[HSE06 on r2SCAN geometries] low-density amorphous InGaZnO₄ (5.24 g/cm³), O atom (bonded to 2 In and 1 Ga; 3.02 Å from the defect) at an O vacancy holding two H (charge +2; as one H on metal and a hydroxyl; the missing O was bonded to 2 In and 2 Zn; nearest metals Zn at 1.9 Å, Zn at 2.0 Å, In at 2.3 Å, In at 2.7 Å and Ga at 3.5 Å) (remark: such values missed their lab check; a learned potential made the glass): ¹⁷O quadrupolar coupling constant C_Q = 5.14 MHz